{"formula": "Ba₂GaSn₂", "sg": "C2/m", "xc": "r²SCAN", "states at the Fermi level [per eV per atom]": 0.32}
{"formula": "BrClMn", "sg": "C2/m", "xc": "r2SCAN+U+rVV10", "net moment [μB per atom]": 0.00}
{"formula": "LaRh4Ir2", "sg": "I4/mmm", "xc": "r²SCAN", "electrons per atom (filled shells, Ir 5d)": 7.8, "band centre from the Fermi level (filled shells, Ir 5d) [eV]": -3.29}
{"formula": "CuGaLaMg", "sg": "F-43m", "xc": "r²SCAN", "interband ε2 (0.5 eV)": 6.9, "interband ε2 (0.75 eV)": 16, "interband ε2 (1 eV)": 24, "interband ε2 (1.25 eV)": 26, "interband ε2 (1.5 eV)": 29, "interband ε2 (2 eV)": 20}